{"compound": "monoclinic KSb", "space_group": "P21/c, No. 14", "system": "after r2SCAN+rVV10 structural relaxation", "method": "HSE06 with spin-orbit coupling", "calculated smallest direct gap [eV]": 1.20, "measured": "band gap = 0.9 eV"}
{"compound": "orthorhombic CsGeB3O7", "space_group": "Pna21, No. 33", "method": "HSE06+D3", "calculated smallest direct gap [eV]": 6.82, "measured": "band gap = 5.76 eV"}
{"compound": "rhombohedral GaF3", "system": "geometry optimized with r2SCAN", "method": "LC-ωPBE", "calculated smallest direct gap [eV]": 13.63, "measured": "band gap = 9.6 eV (rhombohedral)"}
{"compound": "monoclinic Rb4Ge(P2S6)2", "space_group": "C2/c, No. 15", "system": "after r2SCAN+rVV10 structural relaxation", "method": "r²SCAN0", "calculated smallest direct gap [eV]": 4.12}
{"compound": "MnAl2O4 spinel", "method": "r²SCAN+U", "calculated smallest direct gap [eV]": 3.69}
{"compound": "monoclinic RbAuCl4", "space_group": "C2/c, No. 15", "method": "PBE0", "calculated smallest direct gap [eV]": 4.13}
{"compound": "RbY(TeO3)2", "space_group": "Pnma", "system": "on the r2SCAN structure", "method": "PBE0", "calculated smallest direct gap [eV]": 5.03}
{"compound": "monoclinic Ba(IO3)2·H2O", "space_group": "C2/c, No. 15", "method": "DFT (LDA)", "calculated smallest direct gap [eV]": 3.48}